Computed values

Task: estimate the r²SCAN result for a Zn atom (bonded to 5 O; 3.84 Å from the defect) at an O vacancy (charge +2; the missing O was bonded to 3 In and 1 Ga; nearest metals Ga at 2.1 Å, In at 2.3 Å, In at 2.4 Å, In at 2.5 Å and Zn at 3.1 Å) in amorphous InGaZnO4 (a-InGaZnO4) (remark: not checked against measurements; a learned potential made the glass; includes a lasting rearrangement of the glass; without the cell's charged background, about 0.2 eV higher per unit of positive charge; with the core hole its sign may differ).
Answer: initial-state Zn 1s binding-energy shift (relative to its element's mean in the defect-free film) -0.55 eV and initial-state Zn 1s binding-energy shift (relative to the same atom without the defect) -0.11 eV

Task: estimate the r2SCAN+rVV10 on rev-vdW-DF2 geometries result for an ordered monolayer of the aminosilane C8H21NSi (O-H* + R-SiMe2(NMe2) → O-SiMe2R* + HNMe2, R = butyl) on α-quartz SiO2(0001) with 9.7 geminal silanols per nm² (2.44 molecules per nm², 2 per cell) (remark: this kind of calculation missed its lab check; such changes were mostly too negative).
Answer: change in work function on coating (the step in the vacuum level, with no band bending) -0.97 eV